Ti1 V1 (space group P4/nmm) by DFT (r2SCAN) -> average QTAIM charge of Ti 0.46 e, average QTAIM charge of V -0.46 e
La5 Pd2 Sn1 (space group I4/mcm) by DFT (r2SCAN) -> average QTAIM charge of La 1.09 e, average QTAIM charge of Pd -1.74 e, average QTAIM charge of Sn -1.99 e
Cu4 Ge4 Sc2 Y1 (space group Immm) by DFT (r2SCAN) -> average QTAIM charge of Y 1.66 e, average QTAIM charge of Sc 1.57 e, average QTAIM charge of Cu -0.25 e, average QTAIM charge of Ge -0.95 e
C₁₅H₁₃BrN₂O (space group P2₁) by r2SCAN+rVV10 -> average QTAIM charge of C 0.15 e, average QTAIM charge of H 0.13 e, average QTAIM charge of O -1.26 e, average QTAIM charge of N -1.31 e, average QTAIM charge of Br -0.09 e
Cl5 Pt1 Ra1 (space group C2/c) by r2SCAN+rVV10 -> average QTAIM charge of Ra 1.69 e, average QTAIM charge of Pt 0.86 e, average QTAIM charge of Cl -0.51 e
As3 Sb4 (space group R3̄m) by r2SCAN+rVV10 -> average QTAIM charge of Sb 0.27 e, average QTAIM charge of As -0.36 e
Ge7 Ir2 La3 (space group Cmmm) by DFT (r2SCAN) -> average QTAIM charge of La 1.52 e, average QTAIM charge of Ir -1.27 e, average QTAIM charge of Ge -0.29 e
Al2 Ba6 Mg1 (space group Immm) by DFT (r2SCAN) -> average QTAIM charge of Ba 0.83 e, average QTAIM charge of Mg -1.55 e, average QTAIM charge of Al -1.51 e
Co1 Cs6 O5 Zn1 (space group Cm) by r2SCAN+U+rVV10 -> average QTAIM charge of Cs 0.78 e, average QTAIM charge of Zn 1.06 e, average QTAIM charge of Co 1.04 e, average QTAIM charge of O -1.35 e
L21 Mn₂TiSi by DFT (r2SCAN) -> average QTAIM charge of Mn -0.27 e, average QTAIM charge of Ti 1.17 e, average QTAIM charge of Si -0.63 e
Ca8 Pt2 Zn1 (space group Cm) by DFT (r2SCAN) -> average QTAIM charge of Ca 1.14 e, average QTAIM charge of Pt -3.32 e, average QTAIM charge of Zn -2.48 e
Ag2 Co1 S6 V2 (space group C2/m) by DFT (r2SCAN) -> average QTAIM charge of Ag 0.39 e, average QTAIM charge of Co 0.80 e, average QTAIM charge of V 1.56 e, average QTAIM charge of S -0.78 e
Au1 Cu1 Ni2 Zn4 (space group R3̄m) by DFT (r2SCAN) -> average QTAIM charge of Ni -0.18 e, average QTAIM charge of Cu -0.15 e, average QTAIM charge of Au -0.80 e, average QTAIM charge of Zn 0.33 e
Cu2 Hf1 Zn1 (space group Fm3̄m) by DFT (r2SCAN) -> average QTAIM charge of Hf 1.54 e, average QTAIM charge of Cu -0.72 e, average QTAIM charge of Zn -0.11 e
C₂H₆N₂S (space group P1̄) by r2SCAN+rVV10 -> average QTAIM charge of C 0.64 e, average QTAIM charge of H 0.26 e, average QTAIM charge of N -1.31 e, average QTAIM charge of S -0.23 e
Mg3 Y1 Zn4 (space group P4/mmm) by DFT (r2SCAN) -> average QTAIM charge of Y 1.43 e, average QTAIM charge of Mg 1.51 e, average QTAIM charge of Zn -1.49 e
LuV6Sn6 (space group P6/mmm) by DFT (r2SCAN) -> average QTAIM charge of Lu 1.51 e, average QTAIM charge of V 0.52 e, average QTAIM charge of Sn -0.77 e
Au2 K8 O3 (space group C2/m) by r2SCAN+rVV10 -> average QTAIM charge of K 0.77 e, average QTAIM charge of Au -0.85 e, average QTAIM charge of O -1.48 e
As1 Ga1 Ge1 Se1 (space group P3m1) by r2SCAN+rVV10 -> average QTAIM charge of Ga 0.83 e, average QTAIM charge of Ge 0.23 e, average QTAIM charge of As -0.33 e, average QTAIM charge of Se -0.73 e
Ba2 Ga1 La1 Te5 (space group Cmc2₁) by r2SCAN+rVV10 -> average QTAIM charge of Ba 1.42 e, average QTAIM charge of La 1.73 e, average QTAIM charge of Ga 0.64 e, average QTAIM charge of Te -1.04 e
Cr2 K2 S6 Ti1 (space group C2/m) by DFT (r2SCAN) -> average QTAIM charge of K 0.82 e, average QTAIM charge of Cr 1.42 e, average QTAIM charge of Ti 1.92 e, average QTAIM charge of S -1.07 e
Ga4 Pd1 Pt1 Y2 (space group Amm2) by DFT (r2SCAN) -> average QTAIM charge of Y 1.70 e, average QTAIM charge of Pd -1.20 e, average QTAIM charge of Pt -1.65 e, average QTAIM charge of Ga -0.14 e
Bi1 In5 Sn4 (space group P4/mmm) by DFT (r2SCAN) -> average QTAIM charge of In 0.13 e, average QTAIM charge of Sn -0.12 e, average QTAIM charge of Bi -0.18 e
YTeO3(NO3) (space group Cmce) by r2SCAN+rVV10 -> average QTAIM charge of Y 2.32 e, average QTAIM charge of N 0.88 e, average QTAIM charge of Te 2.45 e, average QTAIM charge of O -0.94 e
Na1 Np1 O8 W2 (space group I4̄) by r2SCAN+U -> average QTAIM charge of Na 0.91 e, average QTAIM charge of Np 2.33 e, average QTAIM charge of W 3.04 e, average QTAIM charge of O -1.16 e
Ba2(TeO2)(TeO3) (space group Pm) by DFT (r2SCAN) -> average QTAIM charge of Ba 1.64 e, average QTAIM charge of Te 1.57 e, average QTAIM charge of O -1.28 e
Li4 Ni1 O6 Pb1 (space group C2) by r2SCAN+U -> average QTAIM charge of Li 0.90 e, average QTAIM charge of Pb 2.08 e, average QTAIM charge of Ni 1.52 e, average QTAIM charge of O -1.20 e
C₁₀H₈I₄N₂Pd (space group P2₁/c) by r2SCAN+rVV10 -> average QTAIM charge of N -1.29 e, average QTAIM charge of H 0.11 e, average QTAIM charge of Pd 0.48 e, average QTAIM charge of C 0.16 e, average QTAIM charge of I -0.10 e
Cu4 La1 Mg8 (space group I4/mmm) by DFT (r2SCAN) -> average QTAIM charge of La 0.97 e, average QTAIM charge of Mg 1.21 e, average QTAIM charge of Cu -2.52 e
Cd3 Cl16 Mn5 (space group Cm) by r2SCAN+U -> average QTAIM charge of Cd 1.23 e, average QTAIM charge of Mn 1.47 e, average QTAIM charge of Cl -0.69 e
MgHf3Mn2 (space group P4/mmm) by DFT (r2SCAN) -> average QTAIM charge of Hf 0.68 e, average QTAIM charge of Mn -1.45 e
Al6 Au2 Zn1 (space group Immm) by DFT (r2SCAN) -> average QTAIM charge of Au -3.80 e, average QTAIM charge of Zn -2.59 e, average QTAIM charge of Al 1.70 e